Simulation summary

## WMo3S4Se4 (space group Pm), +1% biaxial strain in the (001) plane
rev-vdW-DF2 results
longest distance from S to its first shell of neighbours: 2.432 Å
strain normal to the (001) plane: -0.440 %

## cubic strontium difluoride, -2.25% equibiaxial strain in (001), other strain components zero
GGA-PBEsol results
lowest optical phonon at the zone centre (negative if imaginary): 242.2 cm⁻¹
mean electronic relative permittivity: 2.316
long-wavelength refractive index (mean over directions): 1.522
birefringence (extraordinary less ordinary index): 0.008
observed: unstrained SrF2 (Fm-3m): refractive index = 1.43 (single crystal, at 1064 nm); unstrained SrF2 (fluorite, Fm-3m): electronic permittivity = 2.08

## O6 Sr2 Ti1 Zr1 (space group P4/mmm)
LDA results
hole mass (harmonic mean over directions): 1.348 m_e

## 2H delafossite silver indium oxide, biaxially strained by -1% in the (0001) plane
LDA results
remark: doubtful
hole mass (harmonic mean over directions): 1.253 m_e

## Au2 Sc1 (space group I4/mmm)
GGA-PBEsol results
remark: without LO-TO splitting
top optical phonon: 219 cm⁻¹

## Au1 In1 O3 (space group C2/c), biaxially strained by -2% in the (010) plane
GGA-PBE results
remark: doubtful
hole mass (harmonic mean over directions): 1.737 m_e

## K2 O6 Sb1 Ta1 (space group P4/mmm)
LDA results
remark: doubtful
hole mass (harmonic mean over directions): 1.248 m_e

## Ag1 As1 Sr1 (space group P6_3/mmc), uniaxially strained by -2.4% along [1-100]
LDA results
remark: without LO-TO splitting
top optical phonon: 204 cm⁻¹

## In1 O6 Sr2 V1 (space group P4/mmm)
r²SCAN results
calculated band gap: 0.00 eV

## Tl6SiGeF14 (space group Cmmm), at 3 GPa
r²SCAN results
longest distance from Si to its first shell of neighbours: 1.694 Å
change in volume: -6.425 %

## Cd3 S2 Sn1 Te2 (space group P4/mmm), under an applied pressure of 1 GPa
r²SCAN results
density of states within about 0.2 eV of the Fermi level: 0.137 states/eV per atom

## Hg2STe (space group P-4m2), on the lattice of Cd2STe
PET-OMat-S (machine-learned potential) results
bulk modulus: 45 GPa